DFT results

Compound & Space group & System & Theory & Distance from Sn to its farthest first-shell neighbor [Å] & Perpendicular strain ε⊥ along the (001) normal [%] \\
\hline
GeSnO4 & P21/c & (001) in-plane biaxial strain of -0.8% & PBE & 2.090 & 0.575 \\